Calculated properties

fluorinated m-HfO$_{2}$(001) with 7.6 bridging F/nm², Cl atom (bonded to Si, and to Hf of the surface) of intact adsorbed SiMe3Cl, 0.95 nm⁻² coverage by r2SCAN on r2SCAN+rVV10 geometries (remark: one of several forms of this termination; the surface is metastable, as it has a lower form; at best metastable, as a reacted form is lower) => Bader effective charge of chlorine in the ground state -0.74 e, final-state Bader charge of Cl, including the core-hole charge -0.01 e, Bader electrons gained by the adsorbate upon core-hole creation (overestimates the charge transfer) 0.11
conversion of [Ge(OH)$_{6}$]²⁻ and C$_{6}$H$_{5}$NO$_{2}$ to [Ge(C$_{6}$H$_{4}$NO$_{2}$)(OH)$_{5}$]²⁻ and H$_{2}$O in the aqueous phase, ligand, in any protonation state: picolinate by ωB97M-V/C-PCM//B3LYP-D4 with no outer waters (remark: not checked against measurements, and ωB97M-V/SMD's mean absolute error on binding constants is 9.3 log units) => log_10 K (25 °C) 9.7
Si$_{2}$Cl$_{6}$ on Si-terminated CoSi$_{2}$(111) with 8.1 Cl atoms per nm² preadsorbed, 1.12 nm² surface supercell by r2SCAN+rVV10//rev-vdW-DF2 (remark: the same calculation in rev-vdW-DF2 missed its lab check on clean surfaces; the surface itself rearranges) => adsorbate binding energy (negative = attractive) -0.38 eV, adsorption energy relative to that on the clean surface (positive = destabilized) 0.13 eV
gaseous BH2Me, name: methylborane by binary-encounter-Bethe (BEB) theory on G0W0 levels//ωB97X-D3(BJ) (remark: not checked against measurements) => electron energy at the ionization cross section maximum 70 eV
free monolayer of h-BN, one impact of a neutral 5 eV Cl atom, incident along the normal, on a line that passes 0.71 Å from B at the top and 0.73 Å from N at the top, slab at 0 K, at the moment of the greatest force on the projectile by PBEsol on r2SCAN geometries (remark: not checked against measurements; one trajectory, not a mean) => system potential energy measured from that of the unperturbed target and the free projectile 2.14 eV
am-SiO$_{2}$ with a surface F concentration of 4.1 at./nm², C atom (bonded to H, 2 C and Hf; one of 8 alike) of intact adsorbed Hf(MeCp)2Me(OMe), 0.69 nm⁻² coverage by HSE06 ΔSCF on r2SCAN+rVV10 geometries (remark: its lab check passed, but had no case like this; one small patch, and a learned potential made the glass; the surface is metastable, as it has a lower form; partly dissociated, with a bond stretched by over 18%) => binding energy E$_{b}$ of the carbon 1s level with respect to the vacuum level of the surface without adsorbates (calibrated to one measured line) 290.48 eV
the aqueous cleavage of the Si-Br bond of Si(SiH3)3-Br (a cluster model of silicon after a halogen's etch) by F⁻, no further explicit waters, etchant at 1 mol/L, direct path with no adduct by r2SCAN-D4/SMD//B3LYP-D4 (remark: this method missed its lab check; the change with temperature is unreliable; rough, as its top isn't a saddle; with so few waters the barrier may be far off) => per-bond log10 TST rate (rate in s⁻¹) for 1 M etchant at T = 80 °C 9.6
gallium phosphide, diffusion of Ga-site Hf via Ga vacancies, path: the lowest for long-range travel, charge -2 by PBEsol (remark: not checked against measurements) => activation energy for migration 1.94 eV
non-crystalline In–Ga–Zn oxide with [In]:[Ga]:[Zn] = 2:3:1, O atom (of a hydroxyl; neighbours Zn at 2.23 Å (which has 5 O), Ga at 2.32 Å (5 O), In at 2.39 Å (6 O), In at 2.45 Å (6 O); H at 0.971 Å; 0.97 Å from the defect) at an O vacancy holding two H (charge +2; as one H on metal and a hydroxyl; the missing O was bonded to 1 In and 2 Ga; nearest metals Ga at 1.9 Å, In at 2.1 Å, Ga at 2.5 Å, In at 3.1 Å and Ga at 3.5 Å) by r2SCAN ΔSCF (remark: a learned potential made the glass; without the cell's charged background, about 0.2 eV higher per unit of positive charge) => ΔE$_{B}$(O 1s) with respect to the pristine-film O average 1.33 eV
boron arsenide (F$\bar{4}$3m), one-dimensional strain normal to (111), laterally clamped by RPBE (remark: not checked against measurements) => σ$_{ideal}$ (uniaxial strain, first true-stress peak) 24.6 GPa, critical engineering strain ε$_{c}$ at peak tensile stress 14.2 %
clean (110) face of GaAs, reaction Te (adatom) + As (top layer) → Te (top layer) + As (adatom) (incorporation of an adatom), surface cell area 1.35 nm² by ωB97M-V//r2SCAN+rVV10 (remark: not checked against measurements) => ΔE of incorporation (negative = energetically favorable) 0.21 eV
Si–Cl bond cleavage by F⁻ in Si(SiH$_{3}$)$_{3}$–Cl (a cluster model of halogen-etched silicon) in aqueous solution, 4 additional explicit water molecules, 1 M etchant, associative mechanism by r2SCAN-D4/SMD//B3LYP-D4 (remark: this method missed its lab check; rough, as its top isn't a saddle) => overall free-energy barrier ΔG‡ (25 °C, largest climb from the reactants or any earlier minimum) 28.2 kJ/mol, per-bond log10 TST rate (rate in s⁻¹) for 1 M etchant at T = 25 °C 7.9
clean Si(001)-2×1, with its top two layers of Ge, band of the scissor of AsH2 bonded to Ge (one mode per cell) at the reacting site after the step AsH3(g) → AsH2* + H* (at the two atoms of one dimer (bare Ge and bare Ge)), 2.4 nm² supercell by rev-vdW-DF2 (remark: the product may have lower forms) => band position (harmonic approximation) 939 1/cm
quartz-type germanium dioxide, Mn on the Ge site by HSE06 (remark: this method missed its lab check on levels) => no-phonon line energy for hole trapping by the defect in charge state -1 3.46 eV, relaxation energy for hole capture in charge state -1 1.20 eV, ⟨ħω⟩ (h⁺ capture, initial q = -1) 83 meV, Huang–Rhys factor (lower bound) for hole capture in the -1 charge state 14.5, classical hole capture barrier from the configuration coordinate diagram (initial charge -1) 1.06 eV, PL peak position for radiative hole capture by the -1 charge state 2.26 eV
reaction Ru(cymene)(chd)* → Ru(cyclo[CH2CHCHCHCHCH])(cymene)* + H* on Ru(0001) precovered with 5.0 O per nm², 1.59 nm² cell, chd: 1,3-cyclohexadiene, cymene: p-cymene by rev-vdW-DF2 (remark: this method missed its lab check on clean surfaces' barriers) => activation energy from the adsorbed reactant 0.86 eV, E$_{TS}$(covered) − E$_{TS}$(clean), both relative to the gas phase 0.42 eV
non-crystalline In-Zn oxide of metal composition In:Zn = 1:1, 15 O atoms (those within 4 Å of the defect) at an O vacancy with one H 2.2 Å away (charge -1; as H on metal; the missing O was bonded to 2 In and 1 Zn; the metals nearest to the vacant site are In at 1.6 Å, In at 1.8 Å, Zn at 2.3 Å, In at 3.2 Å and In at 3.3 Å) by r2SCAN (remark: not checked against measurements; a learned potential made the glass; the structure isn't a minimum in HSE06; it may ionize in a larger cell; metals trap two of the electrons, and in HSE06 such forms are almost never as stable as charge +1; without the cell's charged background, about 0.2 eV higher per unit of positive charge) => mean initial-state O 1s core-level shift (CLS) in binding energy vs. the same atoms without the defect -0.04 eV
β-Si3N4(0001) with 6.0 NH2 and 6.0 NH per nm², band of the antisymmetric C-H stretch of CH3 bonded to N (the lower in wavenumber of 2 such; 2 modes per cell) at the reacting site after the step N-Hf(NH2)(NMe2)2* + NH3 → N-Hf(NH2)2(NMe2)* + HNMe2 (earlier: Hf(NMe2)4 binds at N-H and loses NMe2 as HNMe2, then NH3 replaces the grafted group's NMe2 with NH2, releasing HNMe2), 1.5 nm² cell by PBEsol (remark: not checked against measurements; another conformer than in r2SCAN+rVV10; the product may have lower forms) => infrared intensity per cell for polarization perpendicular to the surface 82 km/mol
amorphous InGaZnO4 (cooled at 3 K/ps), O atom (bonded to 1 In and 2 Ga; 1.99 Å from the defect) at an O vacancy (charge +2; the missing O was bonded to 2 In and 1 Ga; nearest metals Ga at 2.3 Å, In at 2.5 Å, Zn at 2.6 Å, In at 2.9 Å and Zn at 3.2 Å) by r2SCAN (remark: not checked against measurements; a learned potential made the glass; includes a lasting rearrangement of the glass; without the cell's charged background, about 0.2 eV higher per unit of positive charge; with the core hole its sign may differ) => initial-state oxygen 1s core-electron binding energy minus its mean value in the film without defects 0.30 eV, initial-state contribution to the O 1s binding energy shift, referenced to the same atom with no defect present 0.24 eV
surface reaction SiH$_{2}$I$_{2}$(ads) → SiHI$_{2}$(ads) + H(ads) on Co/Si-terminated CoSi(100) initially covered with 8.5 Cl adatoms per nm², 1.17 nm² surface supercell by rev-vdW-DF2 (remark: this method missed its lab check on clean surfaces' barriers; the surface itself rearranges; the layer rearranges into a higher form than its reference, and a lower one may exist) => transition-state energy relative to the separately adsorbed products 0.51 eV
non-crystalline In-Zn oxide of metal composition In:Zn = 2:1, O atom (bonded to 3 In and 1 Zn at 2.11 to 2.47 Å), melt-quench model no. 8, without defects by r2SCAN with semicore states (remark: such values missed their lab check; a learned potential made the glass) => ¹⁷O quadrupolar coupling constant C_Q 2.55 MHz
TiF$_{4}$ surface species on the silicon termination of C54-TiSi$_{2}$(111) with N(CH$_{3}$)$_{2}$ preadsorbed at an areal density of 3.7 nm⁻², 1.36 nm² surface supercell by rev-vdW-DF2 (remark: this method missed its lab check on clean surfaces) => adsorbate binding energy (negative = attractive) -0.36 eV, adsorption energy relative to that on the clean surface (positive = destabilized) -0.14 eV
α-alumina, complex of Ca on the Al site and a vacant O site, charge 0, spin 1/2, about C1 symmetry, nucleus: O with 4 Al at 1.91 to 1.97 Å, 4.22 Å from the atom with the most spin by DD-PBE0 on HSE06 geometries => ¹⁷O A$_{iso}$ -27.2 MHz, anisotropic part b of the ¹⁷O hyperfine interaction (A∥ = a$_{iso}$ + 2b) -4.29 MHz, ¹⁷O quadrupole coupling constant 2.89 MHz, Voronoi spin population of the atom 0.033 electrons
aluminum nitride, Hg on the Al site, charge +1, spin 1, about Cs symmetry, nucleus: Al with 4 N at 1.87 to 1.90 Å, 3.84 Å from the atom with the most spin, mean of 2 alike by HSE06 (remark: the isotropic part lacks core polarization) => smallest-magnitude principal component of A(²⁷Al) -2.65 MHz, intermediate-magnitude principal component of A(²⁷Al) -4.10 MHz, largest-magnitude principal value of the ²⁷Al hyperfine tensor -4.26 MHz
reaction MoH2Cp2* → MoH2(cyclo[CCHCHCHCH])(Cp)* + H* on Mo(111) by harmonic transition-state theory on rev-vdW-DF2 (remark: this method missed its lab check on barriers; an adsorbate's ring lies on the surface, and has nearly left its metal; it probably has a faster way to split; only an estimate, as no saddle converged; further bonds break past the saddle) => log₁₀ of the forward rate constant k$_{f}$ (s⁻¹) at 200 °C 1.2, log₁₀ of the forward rate constant k$_{f}$ (s⁻¹) at 300 °C 3.4, log₁₀ of the forward rate constant k$_{f}$ (s⁻¹) at 400 °C 4.9, log₁₀(k_−1/s⁻¹), reverse step, per site with θ = 1 for each reacting adsorbate, T = 300 °C -0.1
hexagonal lanthanum oxide, complex of Al on the La site and Si on the La site, in the q = -1 charge state by r2SCAN (remark: such values missed their lab check, which had only other elements) => initial-state ΔBE(La 3d) vs. defect-free crystal (single atom at r = 4.3 Å from defect center) -0.17 eV, initial-state La 3d ΔBE referenced to the defect-free host (1 atom, distance to defect center 4.9 Å, algebraic minimum over 2 nonequivalent sites at that distance) -0.02 eV, La 3d BE shift vs. defect-free bulk in the initial-state approximation (single atom 4.9 Å from the defect centre, higher-valued of 2 environments at this distance) 0.06 eV, initial-state ΔBE(La 3d) vs. defect-free crystal (single atom at r = 5.4 Å from defect center) -0.06 eV, initial-state ΔBE(La 3d) vs. defect-free crystal (single atom at r = 5.7 Å from defect center) -0.08 eV
rhombohedral lanthanum aluminate, complex of Si on the Al site and a vacant Al site, lowest formation energy configuration for each q by HSE06 (remark: rough, as the host's stress is far from linear; not checked against measurements) => lowest diagonal component of the elastic dipole tensor in its principal axes, for charge state -2 and a Fermi level at the valence band edge (positive if it swells the crystal) 4.1 eV, elastic dipole tensor, middle principal component, q = -2, E$_{F}$ at VBM, positive if the defect expands the lattice 5.0 eV, largest principal value of the elastic dipole tensor in charge state -2 with the Fermi level at the VBM (positive for lattice expansion) 6.0 eV
non-crystalline Ga-Zn oxide of metal composition Ga:Zn = 2:1, O atom (bonded to 2 Ga and 1 Zn; 3.65 Å from the defect) at interstitial H (charge -1; as H on metal; nearest metals Zn at 1.6 Å, Zn at 1.7 Å, Zn at 2.8 Å, Ga at 3.0 Å and Zn at 3.1 Å) by r2SCAN (remark: such values missed their lab check; a learned potential made the glass; usually not the lowest form at this charge) => ¹⁷O quadrupolar coupling constant C_Q 5.86 MHz, asymmetry η$_{Q}$ of the quadrupole coupling tensor 0.18
Sr$_{4}$Ti$_{3}$O$_{10}$:Ca (Ruddlesden-Popper structure, 1 Ca in place of Sr per 2 f.u.), at zero stress, P1 phase, undistorted RP axes with a ≤ b by PBEsol on r2SCAN+rVV10 geometries (remark: not checked against measurements) => average Born effective charge of Ti along the a axis 7.09 e, mean Born charge of titanium in the b direction 7.07 e, average dynamical effective charge of titanium in the c direction 6.19 e, average Born effective charge of O along the a axis -3.11 e, mean Born charge of oxygen in the b direction -3.11 e, average dynamical effective charge of oxygen in the c direction -2.92 e
clean Pt(111) surface, C atom (bonded to H and 2 C, and to Pt of the surface) of intact adsorbed acetylacetone (enol), 0.94 nm⁻² coverage by PBEsol ΔSCF on r2SCAN+rVV10 geometries (remark: not checked against measurements) => core-level C 1s binding-energy shift (relative to C bonded to H and 2 C in gaseous Hacac, after adding the adsorbate-free surface's work function) -0.24 eV
Si0.5Ge0.5(100)-(2×1), with one H on each dimer atom, S atom (in F3S; bonded to 3 F, and to Ge of the surface) of reacted SF4 (split into F3S (on Ge) and F (on Si)), coverage 0.82 per nm² by PBEsol ΔSCF on r2SCAN+rVV10 geometries (remark: not checked against measurements; one random arrangement of the alloy; other products may be lower; less sure, as electrons probably drifted into a level that the hole pulls down) => S 2p3/2 core-level shift with respect to S bound to 4 F atoms in gaseous SF$_{4}$ -6.20 eV
Si-Si bond oxidation of SiF$_{3}$-Si(SiH$_{3}$)(GeH$_{3}$)$_{2}$ (SiGe cluster model) by HO$_{2}$⁻ in aqueous solution, stepwise oxidation mechanism, 3 additional explicit waters, etchant concentration 1 mol/L by PBE0-D3(BJ)/SMD//B3LYP-D4 (remark: this method missed its lab check; no saddle was found, so a constrained structure stands in for it) => G$_{rel}$ of the 1st TS (forming Si–O bond, 25 °C, zero at separated reactants) 30.0 kJ/mol
GaSb (F-43m), in tension along [211], other stresses relaxed by PBEsol => true tensile stress at 15% strain 8.81 GPa, true tensile stress at 17.5% strain 9.40 GPa, true tensile stress at 20% strain 9.57 GPa, true tensile stress at 22.5% strain 9.48 GPa, true tensile stress at 25% strain 9.08 GPa